Computed values

a single Co adatom on Cu(100) with W in a quarter of its top layer was studied in transition-state theory on RPBE with PBEsol's prefactor (remark: not checked against measurements; the adatom is metastable, as it's lower once it enters or rearranges the surface; the adatom is partly embedded, or the surface buckles under it; the added element's arrangement is assumed), where its adatom hop rate per path along the easy diffusion direction at 25 °C equals 29000 s⁻¹, its adatom hop rate per path along the easy diffusion direction at 100 °C equals 1.2e+06 s⁻¹, its adatom hop rate per path along the easy diffusion direction at 250 °C equals 9.2e+07 s⁻¹ and its adatom hop rate per path along the easy diffusion direction at 400 °C equals 1e+09 s⁻¹. an isolated Mn atom on a graphene sheet under 3% in-plane biaxial tensile strain was studied in transition-state theory on rev-vdW-DF2 with r2SCAN+rVV10's prefactor (remark: the same calculation in r2SCAN+rVV10 missed its lab check on barriers; a closer site of lower spin may have been missed; only a scale, as the barrier is under 3 kT), where its adatom hop rate per path along the easy diffusion direction at 100 °C equals 2.3e+11 s⁻¹, its adatom hop rate per path along the easy diffusion direction at 250 °C equals 4.8e+11 s⁻¹ and its adatom hop rate per path along the easy diffusion direction at 400 °C equals 7.1e+11 s⁻¹. an individual Al adatom on Ti(0001) at +3% (tensile) in-plane biaxial strain was studied in transition-state theory on PBEsol (remark: not checked against measurements; the program warned about an electronic state; only a scale, as the barrier is under 3 kT), where its adatom hop rate per path along the easy diffusion direction at 25 °C equals 2.4e+11 s⁻¹, its adatom hop rate per path along the easy diffusion direction at 100 °C equals 4.3e+11 s⁻¹, its adatom hop rate per path along the easy diffusion direction at 250 °C equals 8.4e+11 s⁻¹ and its adatom hop rate per path along the easy diffusion direction at 400 °C equals 1.2e+12 s⁻¹. Within transition-state theory on PBEsol, an individual ruthenium adatom on a two-monolayer pseudomorphic silver film on Pt(111) (remark: not checked against measurements; the added element's arrangement is assumed; only a scale, as the barrier is under 3 kT) is found to have an adatom hop rate per path along the easy diffusion direction at 25 °C of 3.9e+11 s⁻¹, an adatom hop rate per path along the easy diffusion direction at 100 °C of 5.1e+11 s⁻¹, an adatom hop rate per path along the easy diffusion direction at 250 °C of 6.9e+11 s⁻¹ and an adatom hop rate per path along the easy diffusion direction at 400 °C of 8.2e+11 s⁻¹. a single Ag adatom on monolayer WSe2 under 3% of biaxial tension was studied in transition-state theory on rev-vdW-DF2 with r2SCAN+rVV10's prefactor (remark: the same calculation in r2SCAN+rVV10 missed its lab check on barriers; only a scale, as the barrier is under 3 kT), where its adatom hop rate per path along the easy diffusion direction at 25 °C equals 7.8e+10 s⁻¹, its adatom hop rate per path along the easy diffusion direction at 100 °C equals 1.3e+11 s⁻¹, its adatom hop rate per path along the easy diffusion direction at 250 °C equals 2.2e+11 s⁻¹ and its adatom hop rate per path along the easy diffusion direction at 400 °C equals 3e+11 s⁻¹. Within transition-state theory on PBEsol with r2SCAN+rVV10's prefactor, In/Au(100) (single adatom) (remark: the same calculation in r2SCAN+rVV10 missed its lab check on barriers) is found to have an adatom hop rate per path along the easy diffusion direction at 25 °C of 43000 s⁻¹, an adatom hop rate per path along the easy diffusion direction at 100 °C of 1.6e+06 s⁻¹, an adatom hop rate per path along the easy diffusion direction at 250 °C of 9.5e+07 s⁻¹ and an adatom hop rate per path along the easy diffusion direction at 400 °C of 9.3e+08 s⁻¹. an isolated V adatom on F-passivated Si(111) with one F per top-layer Si atom was studied in transition-state theory on rev-vdW-DF2 with r2SCAN+rVV10's prefactor (remark: the same calculation in r2SCAN+rVV10 missed its lab check on barriers; an idealized termination; only a scale, as the barrier is under 3 kT), where its adatom hop rate per path along the easy diffusion direction at 250 °C equals 3.7e+11 s⁻¹ and its adatom hop rate per path along the easy diffusion direction at 400 °C equals 6.3e+11 s⁻¹. a single Al adatom on bare β-Si3N4(0001) was studied in transition-state theory on r2SCAN+rVV10 (remark: this method missed its lab check on barriers; the search for paths was incomplete; a saddle lies slightly off the traced path; it lies within the top layers, so is no ordinary adatom; the program warned about an electronic state; the surface is metastable, as it has a lower form), where its adatom hop rate per path along the easy diffusion direction at 25 °C equals 5.5e-15 s⁻¹, its adatom hop rate per path along the easy diffusion direction at 100 °C equals 1.7e-09 s⁻¹, its adatom hop rate per path along the easy diffusion direction at 250 °C equals 0.0030 s⁻¹ and its adatom hop rate per path along the easy diffusion direction at 400 °C equals 8.7 s⁻¹.